Computed values

[PET-OMat-S (machine-learned potential)] Hf₂Nb₂CN₂ (Imm2, orthorhombic): formation energy from the elements = -1.12 eV/atom
[MACE-MPA-0 (machine-learned potential)] Y₃AuZn₂Ga₃ (P-62m, hexagonal): formation energy from the elements = -0.60 eV/atom
[LDA] Ca₂Ni (Pnma, orthorhombic) (remark: doubtful: it includes the strain energy of another functional's geometry): formation energy from the elements = -0.11 eV/atom
[r2SCAN] U2MoWB8 (Amm2) (remark: doubtful): formation energy from the elements = -0.56 eV/atom